DFT results

r2SCAN+rVV10 gives O-adsorbed Rh(111) (θ = 16.1 O/nm², initially adsorbate-free surface) (0.75 nm² supercell) (remark: r2SCAN+rVV10's magnetism here may be an artefact) a number of broken back bonds in the cell of 0.
r2SCAN+rVV10 predicts that β-Si3N4(10-10) with 4.5 NH2 and 4.5 NH per nm², after adsorbing 1.5 HCl per nm² (1.32 nm² supercell) has a number of broken back bonds in the cell of 0.
r2SCAN+rVV10 gives a rearranged form of α-cristobalite SiO2(101) with NH2, after replacing 4.9 NH2 per nm² by F (1.63 nm² cell) (remark: a rebuilt layer, which a real surface needn't reach; the surface is metastable, as it has a lower form) a number of broken back bonds in the cell of 4.
r2SCAN+rVV10 gives the hydroxylated (111) face of MgO with bromine in place of 13.1 of the original 13.1 bridge-bonded OH groups per square nanometer (0.92 nm² supercell) (remark: a rebuilt layer, which a real surface needn't reach) a number of broken back bonds in the cell of 12.